Q: What does r²SCAN give for ordered Sr0.5Ca0.5UO4 [R-3m, rhombohedral]?
A: The net spin moment is 0.00 μB/atom.

Q: What does HSE give for BiSb2Te3 [P-3m1, trigonal]?
A: The crystallographic density Dx is 6.81 g/cc and the decomposition energy (negative if stable) is 10 meV per atom.

Q: What does r²SCAN give for RuCu2Zn5 [I4/mmm]?
A: The crystallographic density Dx is 8.79 g/cc, the decomposition energy (negative if stable) is 45 meV per atom, the cohesive energy is 2.77 eV atom⁻¹ and the electronic DOS g(EF) is 0.36 per eV per atom.

Task: estimate the r²SCAN result for the (112) face of CuAu-ordered In0.5Ga0.5Sb.
Answer: non-dissociative CO2 adsorption energy with the r2SCAN functional -0.17 eV

Task: estimate the r²SCAN result for MnScGe2 [Pbam, orthorhombic].
Answer: bulk modulus B0 85 GPa

Q: What does r²SCAN+rVV10 give for the (101) face of La3Si2O [C2/c, monoclinic]?
A: The work function Φ is 3.07 eV.

Task: estimate the r²SCAN result for Mg2MnPd6 [P42/mnm].
Answer: bulk modulus B0 137 GPa

Task: estimate the r²SCAN result for PbB2Se4 [P21/c, monoclinic].
Answer: ΔHf -0.27 eV atom⁻¹

Q: What does r²SCAN+rVV10 give for BiSb3Te3 [R3m]?
A: The bulk modulus B0 is 34 GPa.

Task: estimate the HSE06 without dispersion (on r²SCAN+rVV10's structures) result for MgSHI [P63mc, hexagonal] (scheme: MBD-FI, parts: layers).
Answer: HSE06 interlayer binding energy without van der Waals correction 6.4 meV/Å²

Q: What does r²SCAN give for ZrAl2Ge [I4/mmm]?
A: The average vacancy-set energy is 0.75 eV.

Q: What does r²SCAN+rVV10 give for an I_i center in Ga2SiTe [I-42d, tetragonal] (remark: may include the filling of a band, with the framework broken)?
A: The single-atom iodine binding energy in the host is -2.90 eV.

Task: estimate the r²SCAN result for a neutral S vacancy in CuInGeS4 [I-4].
Answer: vacancy-induced Δμ_tot 0.00 μ_B

Q: What does r²SCAN give for the (001) face of OsTaZr [P4/nmm, tetragonal]?
A: The work function Φ is 4.33 eV.

Task: estimate the r²SCAN result for GaZnAgTe3 [Cm, monoclinic].
Answer: crystallographic density Dx 5.77 g/cc, decomposition energy (negative if stable) 16 meV per atom and cohesive energy 2.73 eV atom⁻¹

Q: What does r²SCAN+rVV10 give for Ni3Fe2 [I4/mmm, tetragonal]?
A: The ΔHf is -0.08 eV atom⁻¹.